DFT results

When tetragonal Cu8Al [I4/mmm] is calculated with EAM (force field) (remark: without LO-TO splitting), the ω_max(Γ) is 280 cm-1.
When trigonal ordered PtS0.6SeTe0.4 [P3m1] (at 4 GPa) is calculated with rVV10 (remark: without LO-TO splitting), the ω_max(Γ) is 291 cm-1.
We ran DFT-PBEsol on trigonal ordered Hf0.5Ti1.5SiC3 [P3m1] (+0.75% (0001) biaxial strain) (remark: without LO-TO splitting) and found that its ω_max(Γ) is 787 cm-1.
We ran HSE06+D3 on 1T-hafnium diselenide [P-3m1] (remark: without LO-TO splitting) and found that its ω_max(Γ) is 228 cm-1.